First-principles data

- MgHgSi2As4 in I-4, no. 82: WC orientationally averaged effective hole mass (harmonic average) 0.152 m_0